DFT results

Experimentally, unstrained TlCl (CsCl type, Pm-3m) has a static permittivity of 31.9 (infrared reflectivity oscillator fit). At the PBEsol level, rock-salt thallium chloride (+2% equibiaxial strain in (110)) (remark: doubtful) shows an εs of 22.6. According to r2SCAN+D3(BJ)-ATM, Zr2Pt2GaBi (I-42d, tetragonal) (remark: doubtful) has an εs of 21.7.